First-principles data

Compound, Space group, System, Method, Remark, Result
Cd3MgSeTe3, R3m, -, DFT-PBEsol, -, formation energy from the elements -0.54 eV per atom
La2AgAl7, P-4m2, -, PET-MAD-S 1.6 (machine-learned potential), -, B_0 80 GPa
Mg4Hg2Te3S3, P1, -, LAK, doubtful: it includes the strain energy of another functional's geometry, "E_mix (ref. Mg2HgTe3 and Mg2HgS3, both Cc) 54.08 meV per atom"
Nb2MoPt, Fm-3m, -, AM05, -, D(E) averaged from about 0.2 eV below to about 0.2 eV above E_F 1.224 states/eV per atom; ⟨v_F⟩ 3.490 10⁵ m/s
CsGeSbBr6, P312, -, DFT-r2SCAN, doubtful, hole effective mass m_h* harmonically averaged over directions 4.614 mₑ
Cd2Si, Fm-3m, -, DFT-PBEsol, without LO-TO splitting, highest-frequency Γ mode without LO–TO splitting 191 cm⁻¹
3R-niobium diselenide, -, -, GFN1-xTB (tight binding), doubtful: it relaxed to a cell whose proportions differ from the given one's by over 8%, softest optical mode frequency at q = 0 (negative if unstable) 93.51 cm⁻¹
MgCd2ZnSSe3, Pm, -, r²SCAN+SOC, -, conduction-band effective mass 0.15 mₑ
TiCu4Al, Cmmm, -, DFT-PBEsol, -, softest optical mode frequency at q = 0 (negative if unstable) 22.15 cm⁻¹
Ba3PtO4, I4/mmm, -, DFT (LDA), -, cell volume per atom 17.1 Å^3/atom
LiTiRhGe, F-43m, -, PET-OMAD-S (machine-learned potential), without LO-TO splitting, highest-frequency Γ mode without LO–TO splitting 428 cm⁻¹
SrBa3S4, R-3m, on the lattice of SrPb3S4, DFT-PBEsol, -, static ε_r 12.0